DFT results

[PBE] Ta2VCo2Si3 (space group Cmcm): total magnetic moment per atom = 0.00 Bohr magnetons per atom
[G0W0 with the Bethe-Salpeter equation (from r2SCAN)] SrBe2(PO4)2 (space group P-3): G0W0-BSE energy of the first direct exciton = 8.58 eV, computed binding energy of the exciton associated with the optical gap = 1.10 eV
[r2SCANh] LiCuBeS2 (space group Fdd2): computed direct gap E_g^dir = 2.93 eV, density = 3.12 g/cm^3, decomposition energy (negative if stable) = 123 meV per atom
[r2SCAN+U] ZnCo4O5 (space group P-4m2): density = 5.34 g/cm^3, decomposition energy (negative if stable) = 6 meV per atom
[PBE] CeSF (space group P4/nmm): enthalpy of formation = -2.93 eV per atom
[r2SCAN] SrCo5Ga6 (space group P6/mmm): enthalpy of formation = -0.07 eV per atom
[r2SCAN+U+rVV10] CrVI3Cl (space group C2/c): total magnetic moment per atom = 0.00 Bohr magnetons per atom
[r2SCAN] YRu2 (space group P63/mmc), no spin: modulus of rigidity (G) = 40 GPa, Young's modulus = 113 GPa
[r2SCAN+rVV10] Cu2Hg(CN)4 (space group Pm): total magnetic moment per atom = 0.00 Bohr magnetons per atom
[r2SCAN] Na3Cr3Ti2O10 (space group Cm): total magnetic moment per atom = 0.00 Bohr magnetons per atom
[HSE06] SrCeN2 (space group P4/mmm): computed E_gap = 0.72 eV
[r2SCAN] CoBC4N4 (space group P42/mcm): cell volume per atom = 13.5 Å3/atom
[r2SCAN+rVV10] Sc2ZrAs2Se2 (space group C2/m): total magnetic moment per atom = 0.00 Bohr magnetons per atom
[r2SCAN with spin-orbit coupling] Hg3Te2I2 (space group I2_13): VB-edge spin splitting Δ_v from r2SCAN = 37 meV, spin splitting at the bottom of the conduction band with the r2SCAN meta-GGA = 3 meV, valence-band-edge valley splitting calculated with r²SCAN = 37 meV
[HSE06] ZnAl2S4 (space group Pc): computed direct gap E_g^dir = 4.48 eV
[r2SCAN] CaCuN (space group P4/mmm): density = 4.26 g/cm^3, decomposition energy (negative if stable) = 90 meV per atom, D(E_F) = 0.149 per eV per atom
[r2SCAN] HfRhSn (space group F-43m): density = 10.62 g/cm^3, decomposition energy (negative if stable) = 24 meV per atom, E_coh = 5.77 eV per atom, D(E_F) = 1.19 per eV per atom
[r2SCAN] Ti9N (space group P6_322): cell volume per atom = 16.0 Å3/atom
[r2SCAN] K2CdZnF6 (space group Fm-3m): computed direct gap E_g^dir = 4.06 eV
[r2SCAN] Mn3FeSb4 (space group P6_3/mmc): highest magnetic moment on any atom = 3.80 μB, spontaneous magnetization = 0.96 T, absolute DOS spin polarization at E_F = 33 %
[r2SCAN+U] MnO (space group Pmmn): highest magnetic moment on any atom = 4.00 μB, spontaneous magnetization = 0.00 T, energy of the lowest non-ferromagnetic order relative to the ferromagnetic state = -160.3 meV per magnetic atom [experiment: MnO (Fm-3m): ordered moment = 5 μB (for Mn, neutron diffraction)]
[PBEsol+DMFT at 600 K] Li2MnCl4 (space group I4/mmm): magnetic-ion share of the DMFT DOS at the gap edge where that share is smaller (0 if gapless or if a wide band sets the gap) = 49 %, DMFT lasting moment m averaged over the Mn sites = 4.9 μB
[HSE06] FeTaO4 (space group P2_1/c): computed direct gap E_g^dir = 3.73 eV
[r2SCAN] LuVO3 (space group R-3): total magnetic moment per atom = 0.40 Bohr magnetons per atom
[DD-r2SCANH] CaCl2 (space group P42/nmc): computed E_gap = 8.02 eV [experiment: CaCl2 (Pnnm): band gap = 10.5 eV (single crystal, XPS and quantum yield)]
[r2SCAN+rVV10] PbPoS3 (space group Pnma): energy release (−ΔE) on reactive uptake of O2 = 4.09 eV per molecule, first-step gravimetric O2 capacity = 12.5 %
[r2SCAN] EuRe2 (space group P6_3/mmc): cell volume per atom = 18.9 Å3/atom
[r2SCAN+rVV10] Ta8CoTe (space group P4/nmm): highest magnetic moment on any atom = 1.44 μB, spontaneous magnetization = 0.08 T, absolute DOS spin polarization at E_F = 4 %, energy of the lowest non-ferromagnetic order relative to the ferromagnetic state = 0.2 meV per magnetic atom
[r2SCAN+D4] (As4S4)(SBr2) (space group P1): enthalpy of formation = -0.09 eV per atom
[r2SCAN+rVV10] AgAl2Cl7 (space group C2): enthalpy of formation = -1.56 eV per atom
[r2SCAN] LiCuGe (space group I4_1/amd): cell volume per atom = 14.2 Å3/atom
[r2SCAN] NiMn2Se3 (space group P6_3/mcm): total magnetic moment per atom = 0.00 Bohr magnetons per atom